Relaxed structures from a DFT study of a Ga vacancy near the interface of pseudomorphic Al0.5Ga0.5N on GaN(0001)

They can include metastable forms and reference structures, such as a clean host or a free molecule. Learned potentials proposed many of the starting structures, and made any amorphous part.

A periodic cell (Al80Ga239N320, charge +4, net moment 1 μB), relaxed in HSE06:
639
Lattice="12.7344 11.0283 0 -12.7344 11.0283 0 0 0 25.6158" pbc="T T T"
N -0.013 1.834 0.712
Ga 3.139 3.653 0.735
N -4.792 4.593 0.673
N -1.612 4.598 0.718
N 1.533 4.605 0.653
N 4.757 4.585 0.696
N 6.343 7.319 0.722
N -6.374 7.352 0.675
N -3.191 7.363 0.723
N -0.007 7.35 0.68
N -11.15 10.098 0.717
N -7.965 10.11 0.679
N -4.785 10.133 0.732
N -1.6 10.111 0.679
N 1.604 10.09 0.733
N 4.768 10.093 0.686
N 7.95 10.096 0.726
N 11.134 10.103 0.673
N -9.573 12.815 0.652
N -3.198 12.868 0.687
N 0 12.858 0.726
N 3.178 12.857 0.679
N 6.36 12.86 0.721
N 9.536 12.858 0.673
N -4.814 15.617 0.722
N -1.602 15.617 0.728
N 1.583 15.616 0.677
N 4.769 15.622 0.719
N -3.181 18.377 0.722
N -0.005 18.37 0.673
N 3.183 18.379 0.719
N 3.211 7.311 0.776
N -6.389 12.912 0.776
Ga -3.217 3.666 1.312
Ga -0.043 3.663 1.305
Ga -4.789 6.428 1.32
Ga -1.606 6.441 1.328
Ga 1.571 6.441 1.301
Ga 4.791 6.372 1.348
Ga -9.552 9.18 1.328
Ga -6.369 9.18 1.316
Ga -3.187 9.204 1.337
Ga -0.012 9.198 1.317
Ga 6.354 9.184 1.328
Ga 9.551 9.191 1.336
Ga -11.178 11.923 1.305
Ga -7.964 11.93 1.301
Ga -1.6 11.947 1.327
Ga 1.598 11.943 1.34
Ga 4.764 11.941 1.327
Ga 7.948 11.943 1.335
Ga 11.114 11.933 1.316
Ga -4.777 11.967 1.35
Ga -3.192 14.698 1.328
Ga 0.004 14.699 1.338
Ga 3.173 14.696 1.324
Ga 6.358 14.702 1.336
Ga -6.412 14.75 1.348
Ga 1.586 17.449 1.321
Ga -4.762 17.468 1.331
Ga -1.583 17.456 1.337
Ga 4.777 17.457 1.335
Ga -0.02 20.198 1.312
Ga 3.197 9.18 1.35
N -3.212 3.663 3.279
N -0.027 3.658 3.275
N -4.776 6.431 3.285
N -1.592 6.438 3.295
N 1.602 6.424 3.276
N 3.221 9.096 3.314
N -9.55 9.201 3.295
N -6.358 9.193 3.282
N -3.195 9.219 3.298
N -0.002 9.202 3.284
N 6.352 9.15 3.294
N 9.552 9.196 3.296
N -11.175 11.944 3.276
N 1.601 11.92 3.3
N 4.768 11.921 3.292
N 7.948 11.935 3.295
N 11.132 11.946 3.284
N -7.963 11.968 3.275
N -4.835 12.031 3.314
N -1.611 11.958 3.292
N -3.221 14.712 3.295
N -0.003 14.694 3.297
N 3.178 14.694 3.288
N 6.358 14.697 3.295
N -4.738 17.482 3.294
N -1.582 17.454 3.296
N 1.594 17.457 3.286
N 4.78 17.464 3.295
N -0.021 20.205 3.28
N 4.901 6.085 3.487
N -6.605 14.988 3.487
Ga -0.04 1.822 3.943
Ga -4.8 4.595 3.929
Ga -1.68 4.604 3.926
Ga -6.363 7.343 3.93
Ga -3.205 7.371 3.926
Ga -0.046 7.409 3.935
Ga -11.177 10.04 3.927
Ga -7.934 10.048 3.934
Ga -4.787 10.14 3.93
Ga -1.599 10.128 3.933
Ga 1.608 10.088 3.931
Ga 4.779 10.098 3.944
Ga 7.96 10.107 3.931
Ga 11.136 10.11 3.932
Ga -3.188 12.879 3.944
Ga 0.004 12.855 3.928
Ga 3.185 12.86 3.932
Ga 6.355 12.86 3.928
Ga 9.531 12.857 3.93
Ga -1.582 15.62 3.931
Ga 1.594 15.616 3.93
Ga 4.767 15.618 3.926
Ga -3.137 18.402 3.938
Ga 0.008 18.363 3.932
Ga 3.186 18.364 3.926
Ga 1.229 4.779 4.043
Ga 3.184 7.284 3.988
Ga 6.467 7.366 3.978
Ga -9.574 12.468 4.042
Ga -6.426 12.905 3.987
Ga -4.71 15.703 3.978
N 5.153 4.813 4.087
N 4.914 4.675 5.499
N 0.001 1.843 5.884
N -4.773 4.6 5.883
N -1.584 4.598 5.875
N 1.595 4.606 5.868
N 0.01 7.349 5.879
N 3.196 7.341 5.901
N -6.364 7.36 5.883
N -3.181 7.359 5.88
N 6.412 7.373 5.899
N -11.136 10.122 5.876
N -7.956 10.124 5.879
N -4.777 10.124 5.882
N -1.588 10.111 5.885
N 1.601 10.099 5.883
N 4.784 10.106 5.892
N 7.97 10.115 5.884
N 11.152 10.116 5.885
N -9.541 12.868 5.868
N -6.369 12.883 5.9
N -3.179 12.874 5.892
N 0.006 12.863 5.883
N 3.187 12.864 5.886
N 6.369 12.867 5.884
N 9.554 12.872 5.883
N -4.733 15.65 5.899
N -1.578 15.627 5.884
N 1.599 15.626 5.884
N 4.777 15.627 5.882
N -3.16 18.391 5.889
N 0.013 18.386 5.885
N 3.189 18.388 5.881
Ga 3.185 3.679 6.421
Ga -3.194 3.677 6.53
Ga -4.775 6.436 6.527
Ga -1.6 6.441 6.531
Ga 4.818 6.498 6.493
Ga -9.548 9.185 6.532
Ga -6.357 9.187 6.532
Ga -3.181 9.195 6.527
Ga 0.002 9.202 6.533
Ga 3.192 9.212 6.539
Ga 6.385 9.225 6.545
Ga 9.561 9.201 6.535
Ga -4.751 11.945 6.539
Ga -1.58 11.949 6.531
Ga 1.598 11.949 6.526
Ga 11.128 11.944 6.534
Ga 4.778 11.956 6.53
Ga 7.958 11.956 6.529
Ga -6.289 14.71 6.493
Ga -3.141 14.703 6.545
Ga 0.016 14.702 6.527
Ga 3.189 14.705 6.526
Ga 6.365 14.707 6.526
Ga -1.571 17.463 6.535
Ga 1.602 17.46 6.528
Ga 4.779 17.461 6.526
Ga 0 20.215 6.533
Ga -0.036 3.656 6.559
Ga 1.592 6.472 6.565
Ga -11.181 11.933 6.559
Ga -7.926 11.931 6.565
Ga -4.73 17.486 6.56
N 3.221 3.699 8.364
N 4.79 6.421 8.426
N -6.371 14.724 8.426
N -3.175 3.681 8.477
N 0.012 3.68 8.482
N -4.771 6.438 8.476
N -1.586 6.436 8.477
N 1.598 6.437 8.482
N -9.546 9.198 8.478
N -6.364 9.198 8.477
N -3.182 9.196 8.478
N 0.005 9.19 8.477
N 3.192 9.187 8.481
N 6.374 9.194 8.484
N 9.558 9.196 8.485
N -1.588 11.949 8.479
N 1.596 11.944 8.479
N 4.78 11.948 8.479
N -11.135 11.96 8.483
N -7.953 11.954 8.482
N -4.773 11.957 8.481
N 7.964 11.95 8.481
N 11.149 11.954 8.479
N -3.177 14.708 8.484
N 0.005 14.705 8.48
N 3.188 14.705 8.477
N 6.372 14.707 8.479
N -4.761 17.47 8.49
N -1.582 17.465 8.484
N 1.599 17.465 8.478
N 4.78 17.466 8.479
N 0.009 20.227 8.479
Ga -0.004 1.839 9.138
Ga -4.773 4.6 9.121
Ga -1.595 4.603 9.131
Ga 1.609 4.599 9.102
Ga 4.789 4.603 9.111
Ga -6.363 7.354 9.121
Ga -3.185 7.357 9.124
Ga -0.003 7.36 9.131
Ga 3.196 7.356 9.119
Ga 6.382 7.36 9.119
Ga -11.136 10.107 9.132
Ga -7.953 10.105 9.13
Ga -4.773 10.112 9.127
Ga -1.588 10.113 9.123
Ga 1.594 10.111 9.128
Ga 4.782 10.118 9.128
Ga 7.967 10.116 9.131
Ga 11.15 10.114 9.127
Ga -9.539 12.882 9.102
Ga -6.358 12.877 9.119
Ga -3.172 12.869 9.128
Ga 0.006 12.867 9.124
Ga 3.188 12.87 9.121
Ga 6.369 12.87 9.124
Ga 9.552 12.872 9.125
Ga -4.761 15.632 9.119
Ga -1.579 15.627 9.13
Ga 1.6 15.625 9.121
Ga 4.778 15.625 9.122
Ga -3.165 18.39 9.136
Ga 0.012 18.384 9.124
Ga 3.188 18.379 9.124
N 1.609 4.593 11.046
N -9.544 12.884 11.046
N 0.002 1.841 11.079
N -4.769 4.599 11.07
N -1.587 4.597 11.077
N 4.776 4.596 11.052
N 3.192 7.347 11.064
N -6.362 7.359 11.07
N -3.182 7.354 11.075
N 0.008 7.353 11.072
N 6.369 7.352 11.063
N -11.139 10.116 11.078
N -7.954 10.118 11.072
N -4.776 10.113 11.076
N -1.586 10.111 11.071
N 1.593 10.106 11.077
N 4.781 10.111 11.073
N 7.96 10.109 11.08
N 11.15 10.115 11.074
N -6.367 12.876 11.064
N -3.178 12.87 11.073
N 0.001 12.865 11.077
N 3.188 12.868 11.071
N 6.368 12.866 11.077
N 9.557 12.87 11.072
N -4.774 15.625 11.063
N -1.591 15.625 11.08
N 1.597 15.627 11.071
N 4.776 15.625 11.075
N -3.181 18.382 11.082
N 0.007 18.387 11.073
N 3.185 18.385 11.076
Ga -3.184 3.678 11.723
Ga 0.009 3.682 11.708
Ga 3.188 3.68 11.723
Ga -4.775 6.434 11.721
Ga -1.589 6.438 11.714
Ga 1.597 6.432 11.715
Ga 4.782 6.435 11.712
Ga -9.545 9.193 11.714
Ga -6.366 9.191 11.724
Ga -3.179 9.194 11.711
Ga 0.001 9.191 11.725
Ga 3.19 9.192 11.71
Ga 6.368 9.191 11.722
Ga 9.557 9.195 11.716
Ga -1.589 11.947 11.723
Ga 1.598 11.95 11.711
Ga 4.775 11.95 11.722
Ga 11.141 11.949 11.727
Ga -11.134 11.955 11.709
Ga -7.958 11.954 11.715
Ga -4.77 11.952 11.71
Ga 7.962 11.952 11.713
Ga -6.362 14.71 11.711
Ga -3.181 14.705 11.722
Ga 0.007 14.706 11.712
Ga 3.185 14.705 11.72
Ga 6.371 14.708 11.709
Ga -4.774 17.462 11.721
Ga -1.583 17.465 11.715
Ga 1.594 17.462 11.722
Ga 4.78 17.464 11.71
Ga 0.002 20.221 11.725
N -3.21 3.661 13.684
N 0.037 3.698 13.657
N 3.157 3.662 13.68
N -4.804 6.418 13.683
N 1.566 6.414 13.677
N 4.808 6.449 13.658
N -1.559 6.453 13.661
N -9.518 9.211 13.661
N -6.397 9.176 13.684
N -3.152 9.21 13.66
N -0.029 9.173 13.685
N 3.216 9.205 13.659
N 6.338 9.171 13.683
N 9.584 9.21 13.663
N -7.989 11.936 13.677
N -1.622 11.931 13.684
N 4.747 11.929 13.684
N 11.116 11.933 13.686
N -11.106 11.971 13.657
N -4.747 11.969 13.659
N 1.624 11.964 13.66
N 7.992 11.966 13.661
N -6.338 14.726 13.658
N -3.215 14.689 13.683
N 0.032 14.722 13.661
N 3.155 14.687 13.683
N 6.4 14.723 13.659
N -4.805 17.444 13.681
N 1.564 17.446 13.684
N -1.559 17.481 13.663
N 4.808 17.481 13.659
N -0.027 20.204 13.686
Ga 0.006 1.843 14.283
Al -4.776 4.596 14.268
Ga -1.587 4.598 14.283
Al 1.593 4.597 14.272
Ga 4.78 4.598 14.289
Al -6.368 7.353 14.268
Ga -3.181 7.356 14.283
Al 0.001 7.352 14.268
Ga 3.188 7.354 14.284
Al 6.368 7.352 14.271
Ga -11.138 10.114 14.283
Al -7.959 10.112 14.268
Ga -4.772 10.113 14.282
Al -1.592 10.11 14.27
Ga 1.596 10.111 14.283
Al 4.775 10.109 14.268
Ga 7.962 10.112 14.283
Al 11.143 10.11 14.271
Al -9.549 12.869 14.272
Ga -6.364 12.87 14.284
Al -3.184 12.867 14.269
Ga 0.004 12.868 14.283
Al 3.184 12.866 14.268
Ga 6.37 12.869 14.282
Al 9.55 12.867 14.27
Al -4.775 15.624 14.271
Ga -1.587 15.626 14.283
Al 1.592 15.623 14.268
Ga 4.779 15.626 14.28
Ga -3.179 18.383 14.283
Al 0.002 18.381 14.27
Ga 3.188 18.382 14.282
N 0.03 1.857 16.241
N -4.808 4.577 16.162
N -1.562 4.612 16.24
N 1.562 4.577 16.168
N 4.802 4.611 16.246
N -6.4 7.335 16.163
N -0.03 7.333 16.165
N 6.333 7.332 16.166
N -3.155 7.37 16.239
N 3.212 7.367 16.243
N -11.114 10.129 16.24
N -7.991 10.095 16.164
N -4.747 10.128 16.239
N -1.624 10.091 16.165
N 1.621 10.125 16.239
N 4.742 10.089 16.163
N 7.986 10.125 16.239
N 11.109 10.091 16.165
N -3.217 12.848 16.164
N 3.151 12.847 16.163
N 9.518 12.848 16.164
N -9.583 12.851 16.168
N -6.34 12.885 16.242
N 0.028 12.882 16.239
N 6.395 12.882 16.238
N -4.81 15.604 16.166
N -1.565 15.639 16.239
N 1.559 15.604 16.163
N 4.803 15.64 16.237
N -3.157 18.396 16.239
N -0.033 18.362 16.164
N 3.212 18.398 16.238
Ga -3.195 3.671 16.804
Al 0.005 3.68 16.806
Ga 3.174 3.671 16.815
Ga -4.786 6.428 16.805
Al -1.588 6.438 16.801
Ga 1.582 6.428 16.811
Al 4.781 6.436 16.808
Al -9.545 9.193 16.8
Ga -6.376 9.185 16.805
Al -3.179 9.194 16.802
Ga -0.009 9.186 16.806
Al 3.188 9.194 16.803
Ga 6.356 9.185 16.807
Al 9.554 9.192 16.802
Ga -7.969 11.942 16.81
Ga -1.601 11.943 16.807
Ga 4.765 11.942 16.806
Al 7.962 11.95 16.801
Ga 11.131 11.942 16.804
Al -11.137 11.951 16.806
Al -4.769 11.951 16.803
Al 1.597 11.95 16.802
Al -6.362 14.708 16.808
Ga -3.192 14.699 16.807
Al 0.005 14.707 16.802
Ga 3.174 14.699 16.805
Al 6.371 14.707 16.8
Ga -4.785 17.456 16.808
Al -1.587 17.464 16.802
Ga 1.583 17.455 16.805
Al 4.78 17.464 16.8
Ga -0.01 20.212 16.805
N 0.033 3.697 18.706
N 4.807 6.449 18.71
N -1.561 6.454 18.698
N -9.518 9.208 18.697
N -3.152 9.211 18.7
N 3.216 9.209 18.7
N 9.581 9.207 18.699
N -11.109 11.967 18.706
N -4.743 11.967 18.7
N 1.623 11.965 18.699
N 7.989 11.964 18.698
N -6.338 14.725 18.71
N 0.031 14.722 18.698
N 6.398 14.722 18.696
N -1.562 17.479 18.699
N 4.808 17.48 18.696
N -3.219 3.657 18.765
N 3.149 3.658 18.785
N -4.809 6.415 18.766
N 1.558 6.413 18.777
N -6.4 9.172 18.767
N -0.034 9.172 18.769
N 6.332 9.17 18.77
N -7.994 11.93 18.776
N -1.627 11.93 18.77
N 4.741 11.926 18.768
N 11.107 11.927 18.766
N -3.218 14.685 18.77
N 3.15 14.684 18.766
N -4.809 17.442 18.77
N 1.558 17.441 18.766
N -0.034 20.198 18.766
Ga 0.001 1.84 19.325
Al -4.787 4.591 19.328
Ga -1.593 4.602 19.326
Al 1.581 4.593 19.339
Ga 4.781 4.599 19.338
Al -6.376 7.347 19.329
Ga -3.181 7.358 19.329
Al -0.012 7.352 19.331
Ga 3.189 7.361 19.33
Al 6.363 7.35 19.333
Ga -11.137 10.106 19.326
Al -7.966 10.101 19.329
Ga -4.769 10.114 19.332
Al -1.6 10.107 19.332
Ga 1.597 10.115 19.333
Al 4.768 10.106 19.334
Ga 7.963 10.113 19.331
Al 11.133 10.103 19.328
Al -9.559 12.86 19.339
Ga -6.358 12.868 19.329
Al -3.191 12.863 19.335
Ga 0.006 12.87 19.332
Al 3.176 12.862 19.331
Ga 6.371 12.87 19.329
Al 9.539 12.862 19.327
Al -4.779 15.622 19.333
Ga -1.585 15.626 19.332
Al 1.584 15.618 19.33
Ga 4.78 15.626 19.329
Ga -3.177 18.383 19.332
Al -0.008 18.373 19.329
Ga 3.19 18.381 19.328
N -4.818 4.574 21.225
N -6.406 7.331 21.226
N -0.041 7.334 21.231
N 6.332 7.33 21.233
N -7.997 10.085 21.229
N -1.631 10.09 21.23
N 4.737 10.084 21.235
N 11.101 10.084 21.226
N -3.224 12.847 21.235
N 3.145 12.842 21.228
N 9.508 12.843 21.225
N -4.812 15.604 21.233
N 1.553 15.599 21.227
N -0.04 18.354 21.226
N 0.02 1.851 21.294
N -1.573 4.614 21.294
N 1.553 4.574 21.254
N 4.798 4.609 21.33
N -3.159 7.372 21.297
N 3.211 7.371 21.301
N -11.117 10.119 21.293
N -4.75 10.129 21.302
N 1.62 10.124 21.302
N 7.983 10.123 21.299
N -9.589 12.845 21.254
N -6.338 12.882 21.301
N 0.027 12.881 21.299
N 6.391 12.881 21.296
N -1.566 15.636 21.3
N 4.8 15.638 21.294
N -3.159 18.393 21.302
N 3.21 18.394 21.295
Ga -3.207 3.668 21.85
Al -0.02 3.672 21.843
Ga 1.576 6.446 21.846
Al 4.779 6.45 21.85
Al -11.157 11.935 21.843
Ga -7.957 11.929 21.846
Ga 11.119 11.934 21.848
Al -6.352 14.7 21.85
Ga -0.018 20.203 21.849
Ga 3.164 3.666 21.852
Ga -4.791 6.425 21.853
Al -1.597 6.438 21.855
Al -9.55 9.185 21.854
Ga -6.377 9.178 21.855
Al -3.183 9.194 21.86
Ga -0.015 9.191 21.857
Al 3.185 9.195 21.865
Ga 6.355 9.185 21.862
Al 9.549 9.189 21.857
Al -4.771 11.948 21.864
Ga -1.603 11.943 21.858
Al 1.594 11.949 21.861
Ga 4.761 11.941 21.857
Al 7.955 11.947 21.857
Ga -3.193 14.698 21.863
Al 0.003 14.704 21.86
Ga 3.17 14.696 21.855
Al 6.364 14.704 21.856
Ga 1.579 17.45 21.853
Ga -4.786 17.455 21.864
Al -1.59 17.459 21.858
Al 4.776 17.46 21.856
N 0.002 3.688 23.747
N -11.133 11.947 23.747
N -3.233 3.651 23.818
N -4.814 6.411 23.82
N 1.552 6.433 23.826
N -1.565 6.455 23.76
N 4.809 6.466 23.762
N -9.52 9.207 23.759
N -6.401 9.166 23.824
N -3.156 9.215 23.763
N -0.041 9.177 23.826
N 3.216 9.198 23.775
N 6.329 9.162 23.836
N 9.578 9.205 23.759
N -7.98 11.917 23.825
N -1.634 11.931 23.826
N 4.735 11.92 23.824
N 11.095 11.921 23.817
N -4.752 11.974 23.775
N 1.623 11.961 23.764
N 7.984 11.961 23.759
N -6.322 14.719 23.762
N -3.226 14.687 23.837
N 0.03 14.72 23.762
N 3.144 14.679 23.82
N 6.393 14.719 23.756
N -4.818 17.437 23.843
N 1.555 17.436 23.819
N -1.563 17.474 23.76
N 4.807 17.478 23.757
N -0.045 20.188 23.817
N 3.134 3.65 23.912
Al 1.514 4.623 24.321
Ga 4.824 4.624 24.293
Al -9.567 12.788 24.321
Ga -0.02 1.829 24.359
Al -4.795 4.59 24.384
Ga -1.622 4.601 24.367
Al -6.375 7.343 24.385
Ga -3.192 7.359 24.376
Al -0.022 7.365 24.384
Ga 3.19 7.357 24.39
Al 6.366 7.354 24.403
Ga -11.152 10.084 24.367
Al -7.961 10.087 24.383
Ga -4.775 10.113 24.382
Al -1.603 10.113 24.389
Ga 1.593 10.113 24.384
Al 4.769 10.107 24.395
Ga 7.96 10.11 24.379
Al 11.13 10.099 24.382
Ga -6.361 12.872 24.389
Al -3.189 12.865 24.395
Ga 0.003 12.866 24.381
Al 3.176 12.861 24.39
Ga 6.363 12.866 24.378
Al 9.532 12.859 24.382
Al -4.774 15.621 24.404
Ga -1.585 15.622 24.381
Al 1.586 15.615 24.388
Ga 4.772 15.621 24.377
Ga -3.175 18.382 24.377
Al -0.007 18.367 24.384
Ga 3.185 18.372 24.374
